Simulation summary

With PBEsol, we obtain for a neutral vacancy on the Fe sublattice (VFe) (site 2 of 2) in Fe2 Pt1 (Pnma, #62) (24-atom cell) a mean outward shift of the defect site's first shell of neighbours of -0.021 Å and a largest shift of a host atom of 0.088 Å.
Calculations on a neutral vacancy on the As sublattice (VAs) (site 5 of 6) in Al1 As6 Ga6 Sb1 (R3m, #160) (42-atom cell) with r2SCAN yield a mean outward shift of the defect site's first shell of neighbours of -0.229 Å and a largest shift of a host atom of 0.580 Å.
With PBEsol, we obtain for a neutral Ge-on-Co antisite (next to 3 Ge and 6 Hf) in HfCoGe (P-62c) (36-atom cell) a mean outward shift of the defect site's first shell of neighbours of 0.112 Å and a largest shift of a host atom of 0.154 Å.
With r2SCAN, we obtain for a neutral vacancy on the Sc sublattice (VSc) (site 2 of 2) in In3 N7 Sc4 (Immm, #71) (28-atom cell) a mean outward shift of the defect site's first shell of neighbours of 0.150 Å and a largest shift of a host atom of 0.162 Å.
With PBEsol, we obtain for a neutral vacancy on the Mo sublattice (VMo) in Cs1 Fe1 Mo2 O8 (P-3m1, #164) (36-atom cell) (remark: not the ground state) a mean outward shift of the defect site's first shell of neighbours of -0.525 Å and a largest shift of a host atom of 2.064 Å.
With r2SCAN, we obtain for a neutral Ge antisite on the Si site (GeSi) (site 3 of 7) in C3 Ge4 Si7 (Cm, #8) (42-atom cell) a mean outward shift of the defect site's first shell of neighbours of 0.061 Å and a largest shift of a host atom of 0.061 Å.
With r2SCAN, we obtain for a neutral vacancy on the Zn sublattice (VZn) in Sc2 Y1 Zn1 (P4/mmm, #123) (32-atom cell) a mean outward shift of the defect site's first shell of neighbours of -0.044 Å and a largest shift of a host atom of 0.068 Å.
With r2SCAN, we obtain for a neutral Zn vacancy in Fe2ZnGa (P4/mmm) (32-atom cell) a mean outward shift of the defect site's first shell of neighbours of -0.056 Å and a largest shift of a host atom of 0.187 Å.
With r2SCAN, we obtain for a neutral vacancy on the Sc sublattice (VSc) (8-fold site) in Sc6 Si1 Zn5 (Cmmm, #65) (36-atom cell) a mean outward shift of the defect site's first shell of neighbours of -0.230 Å and a largest shift of a host atom of 0.384 Å.
Calculations on a neutral vacancy on the Pt sublattice (VPt) (next to 10 Fe and 2 Mn) in Fe8 Mn1 Pt3 (Cmmm, #65) (24-atom cell) with PBEsol (remark: not the ground state) yield a mean outward shift of the defect site's first shell of neighbours of -0.050 Å and a largest shift of a host atom of 0.104 Å.
Calculations on a neutral Co antisite on the As site (CoAs) (site 2 of 3) in As4 Co3 La2 Pt1 (P-4m2, #115) (30-atom cell) with PBEsol yield a mean outward shift of the defect site's first shell of neighbours of -0.028 Å and a largest shift of a host atom of 0.087 Å.
With r2SCAN, we obtain for a neutral vacancy on the Te sublattice (VTe) (site 2 of 6) in Cd2 Hg1 Te6 Zn3 (Pm, #6) (24-atom cell) a mean outward shift of the defect site's first shell of neighbours of -0.107 Å and a largest shift of a host atom of 0.841 Å.